crystal  space group  method  volume [A^3/atom]
orthorhombic Ru5 Si4  Pnma, orthorhombic  r2SCAN  13